AgMn3Cr8S16 (R3m) by r2SCAN meta-GGA → shear modulus 29.5 GPa, Young's modulus 79.9 GPa, Poisson ratio 0.35, density 3.84 g/cm³, hydrostatic bulk modulus 90.1 GPa, universal anisotropy index 0.15
Ir2ZnB2 (I4/mmm) by r2SCAN meta-GGA → shear modulus 123 GPa, Young's modulus 317 GPa, Poisson ratio 0.29, density 14.1 g/cm³, hydrostatic bulk modulus 247 GPa, universal anisotropy index 0.25
SrAl2O4 (P63) by r2SCAN meta-GGA → shear modulus 46.4 GPa, Young's modulus 118 GPa, Poisson ratio 0.28, density 3.55 g/cm³, hydrostatic bulk modulus 87.0 GPa, universal anisotropy index 0.09
Pd2AsO4 (P-1) by r2SCAN meta-GGA → shear modulus 37.1 GPa, Young's modulus 91.3 GPa, Poisson ratio 0.23, density 6.39 g/cm³, hydrostatic bulk modulus 48.6 GPa, universal anisotropy index 1.6
ScZrCoSi2 (C2/m) by r2SCAN meta-GGA → shear modulus 97.8 GPa, Young's modulus 239 GPa, Poisson ratio 0.22, density 5.25 g/cm³, hydrostatic bulk modulus 142 GPa, universal anisotropy index 0.07
CsMoHP2O9 (P21/c) by r2SCAN meta-GGA → shear modulus 11.6 GPa, Young's modulus 29.4 GPa, Poisson ratio 0.27, density 3.32 g/cm³, hydrostatic bulk modulus 16.6 GPa, universal anisotropy index 5.4
MgGaF5 (Immm) by r2SCAN meta-GGA → shear modulus 34.9 GPa, Young's modulus 94.1 GPa, Poisson ratio 0.35, density 3.66 g/cm³, hydrostatic bulk modulus 99.5 GPa, universal anisotropy index 11
V2MoFe (Fm-3m) by r2SCAN meta-GGA → shear modulus 102 GPa, Young's modulus 253 GPa, Poisson ratio 0.24, density 7.82 g/cm³, hydrostatic bulk modulus 165 GPa, universal anisotropy index 0.12